First-principles data

## trigonal Co₂Pd₇ (P3̄1m, #162)
EAM (force field) results
Voigt–Reuss–Hill shear modulus: 59.46 GPa
aggregate Young's modulus Y (VRH): 162.5 GPa
C11: 297.6 GPa
C12: 163.1 GPa
C13: 145.1 GPa
C33: 320.0 GPa

## HfZr5C3N3 (Cm)
PET-MAD-S 1.6 (machine-learned potential) results
Voigt–Reuss–Hill shear modulus: 139.2 GPa
aggregate Young's modulus Y (VRH): 344.7 GPa
νH: 0.238
polycrystalline longitudinal elastic wave velocity vl: 7.158 km s⁻¹
aggregate shear-wave velocity VS: 4.195 km s⁻¹
Debye temperature derived from elastic moduli: 597.1 K

## orthorhombic Mg₃Pt₃Cu₂ (Immm, #71)
PET-OMat-S (machine-learned potential) results
Voigt–Reuss–Hill shear modulus: 42.02 GPa
aggregate Young's modulus Y (VRH): 113.2 GPa
νH: 0.346
polycrystalline longitudinal elastic wave velocity vl: 4.066 km s⁻¹
aggregate shear-wave velocity VS: 1.971 km s⁻¹
Debye temperature derived from elastic moduli: 267.0 K

## monoclinic MgSbS₂I (C2/m, #12)
PET-OMAD-S (machine-learned potential) results
Voigt–Reuss–Hill shear modulus: 23.19 GPa
aggregate Young's modulus Y (VRH): 57.79 GPa
νH: 0.246
polycrystalline longitudinal elastic wave velocity vl: 3.866 km s⁻¹
aggregate shear-wave velocity VS: 2.245 km s⁻¹
Debye temperature derived from elastic moduli: 256.0 K

## monoclinic TaPd₇ (C2/m, #12)
SevenNet-l3i5 (machine-learned potential) results
Voigt–Reuss–Hill shear modulus: 49.64 GPa
aggregate Young's modulus Y (VRH): 136.6 GPa
νH: 0.376
polycrystalline longitudinal elastic wave velocity vl: 4.510 km s⁻¹
aggregate shear-wave velocity VS: 2.014 km s⁻¹
Debye temperature derived from elastic moduli: 270.1 K

## orthorhombic Mn₃Bi (Cmcm, #63)
MACE-MPA-0 (machine-learned potential) results
Voigt–Reuss–Hill shear modulus: 32.69 GPa
aggregate Young's modulus Y (VRH): 79.60 GPa
νH: 0.217
polycrystalline longitudinal elastic wave velocity vl: 3.128 km s⁻¹
aggregate shear-wave velocity VS: 1.879 km s⁻¹
Debye temperature derived from elastic moduli: 241.8 K

## cubic LiVPtHg (F4̄3m, #216), on the lattice of LiVPtZn
GGA-PBEsol results
Voigt–Reuss–Hill shear modulus: 50.29 GPa
aggregate Young's modulus Y (VRH): 142.0 GPa
C11: 287.8 GPa
C12: 257.1 GPa
C44: 105.0 GPa

## rhombohedral CsIn₄I₅ (R3̄m, #166)
PET-OMat-S (machine-learned potential) results
Voigt–Reuss–Hill shear modulus: 5.09 GPa
aggregate Young's modulus Y (VRH): 13.40 GPa
C11: 19.44 GPa
C12: 7.66 GPa
C13: 10.28 GPa
C33: 14.69 GPa

## monoclinic MnRh₂Ni₆ (C2/m, #12)
SevenNet-0 (machine-learned potential) results
Voigt–Reuss–Hill shear modulus: 57.59 GPa
aggregate Young's modulus Y (VRH): 157.2 GPa
νH: 0.365
polycrystalline longitudinal elastic wave velocity vl: 5.303 km s⁻¹
aggregate shear-wave velocity VS: 2.448 km s⁻¹
Debye temperature derived from elastic moduli: 361.0 K

## tetragonal Hf₃Sc₃Ru₄Ir₂ (P4/mmm, #123)
SevenNet-l3i5 (machine-learned potential) results
Voigt–Reuss–Hill shear modulus: 49.48 GPa
aggregate Young's modulus Y (VRH): 136.8 GPa
C11: 266.2 GPa
C12: 152.5 GPa
C13: 159.6 GPa
C33: 276.2 GPa

## cubic ZrSi₅N₈ (F4̄3m, #216)
SevenNet-0+D3(BJ) (machine-learned potential) results
Voigt–Reuss–Hill shear modulus: 87.85 GPa
aggregate Young's modulus Y (VRH): 240.6 GPa
C11: 384.9 GPa
C12: 268.8 GPa
C44: 116.0 GPa
νH: 0.370

## orthorhombic Co₃Cu (Pmmn, #59)
EAM (force field) results
Voigt–Reuss–Hill shear modulus: 65.18 GPa
aggregate Young's modulus Y (VRH): 173.6 GPa
νH: 0.332
polycrystalline longitudinal elastic wave velocity vl: 5.410 km s⁻¹
aggregate shear-wave velocity VS: 2.714 km s⁻¹
Debye temperature derived from elastic moduli: 404.2 K